Crystal; Space group; Theory; Volume per atom [Å³ per atom]
RbKGaF5 (rubidium potassium gallium fluoride); Pmmm; r2SCAN+D4; 17.5
Cd5S2Se2Te; R3m; AM05; 28.3